Calculations on beta-indium sesquiselenide with HSE06 yield a smallest vertical energy difference, up to 5 eV, between the electron band and the next band near the conduction band edge in HSE06 of 2.89 eV and a limited density-of-states mass md for electrons with the HSE06 hybrid functional of 0.50 m_0.

With HSE06, we obtain for germanium(II) selenide (space group Pmc2_1) (carriers: electrons) a smallest vertical energy difference, up to 5 eV, between the electron band and the next band near the conduction band edge in HSE06 of 0.25 eV, an in-plane electron effective mass anisotropy m*_max/m*_min (HSE06) of 194.5 and a HSE06 conduction-band effective mass m* along the light-mass direction in the layer plane of 0.14 m_0.

With HSE06, we obtain for Mg2TiS4 (space group Cmmm) a smallest vertical energy difference, up to 5 eV, between the electron band and the next band near the conduction band edge in HSE06 of 0.96 eV and a limited density-of-states mass md for electrons with the HSE06 hybrid functional of 0.76 m_0.

With HSE06, we obtain for Si6As8Se3 (space group P3m1) a smallest vertical energy difference, up to 5 eV, between the electron band and the next band near the conduction band edge in HSE06 of 0.46 eV and a limited density-of-states mass md for electrons with the HSE06 hybrid functional of 0.41 m_0.

With HSE06, we obtain for SbTeI (space group Pnma) (carriers: electrons) a smallest vertical energy difference, up to 5 eV, between the electron band and the next band near the conduction band edge in HSE06 of 0.00 eV and a limited density-of-states mass md for electrons with the HSE06 hybrid functional of 0.70 m_0.

With HSE06, we obtain for Be3SiAs2Se2 (space group Pmc21) a smallest vertical energy difference, up to 5 eV, between the electron band and the next band near the conduction band edge in HSE06 of 0.17 eV.

Calculations on Cu2ZrTe2Se (space group C2/m) with HSE06 yield a smallest vertical energy difference, up to 5 eV, between the electron band and the next band near the conduction band edge in HSE06 of 0.47 eV.

Calculations on InAs7Se12 (space group Pmc2_1) (carriers: electrons) with HSE06 yield a smallest vertical energy difference, up to 5 eV, between the electron band and the next band near the conduction band edge in HSE06 of 0.00 eV and a limited density-of-states mass md for electrons with the HSE06 hybrid functional of 0.92 m_0.

With HSE06, we obtain for TlScSe2 (space group R-3m) a smallest vertical energy difference, up to 5 eV, between the electron band and the next band near the conduction band edge in HSE06 of 0.32 eV, a HSE06 mean effective mass m* of the heavier charge carrier of 0.86 m_0 and an e–h direction contrast at the HSE06 level of 2.6.

With HSE06, we obtain for ZnBe2Te3 (space group Cc) a smallest vertical energy difference, up to 5 eV, between the electron band and the next band near the conduction band edge in HSE06 of 0.27 eV.

Calculations on orthorhombic germanium(II) sulfide (space group Pnma) with HSE06 yield a smallest vertical energy difference, up to 5 eV, between the electron band and the next band near the conduction band edge in HSE06 of 0.00 eV, a HSE06 conduction-band effective mass m* along the light-mass direction in the layer plane of 0.17 m_0 and an in-plane electron effective mass anisotropy m*_max/m*_min (HSE06) of 2.1.

Calculations on GeSi (space group Pnma) with HSE06 yield a smallest vertical energy difference, up to 5 eV, between the electron band and the next band near the conduction band edge in HSE06 of 0.00 eV.

With HSE06, we obtain for ordered CdSnSb1.5As0.5 (space group C2) a smallest vertical energy difference, up to 5 eV, between the electron band and the next band near the conduction band edge in HSE06 of 1.13 eV, a HSE06 mean effective mass m* of the heavier charge carrier of 0.27 m_0 and an e–h direction contrast at the HSE06 level of 1.9.

With HSE06, we obtain for RuBeSi (space group Fdd2) a smallest vertical energy difference, up to 5 eV, between the electron band and the next band near the conduction band edge in HSE06 of 0.31 eV.

With HSE06, we obtain for HfSeS (space group P21/m) (carriers: electrons) a smallest vertical energy difference, up to 5 eV, between the electron band and the next band near the conduction band edge in HSE06 of 0.00 eV and a limited density-of-states mass md for electrons with the HSE06 hybrid functional of 1.14 m_0.

With HSE06, we obtain for Cd2GaF7 (space group C2/m) a smallest vertical energy difference, up to 5 eV, between the electron band and the next band near the conduction band edge in HSE06 of 2.79 eV.